{"formula": "4H-silicon carbide", "case": "(C_{i}–N_{i}) defect complex, 4H polytype, charge +1, Cs symmetry", "xc": "RPBE at r²SCAN's lattice", "minimum C-C bond distance at the defect site [Å]": 1.352, "N–C bond length at the defect [Å]": 1.430}